r2SCAN+rVV10 predicts that orthorhombic lutetium(III) telluride (Lu$_{2}$Te$_{3}$) (Fddd) has an energy separation between the two highest valence bands of 0.00 eV.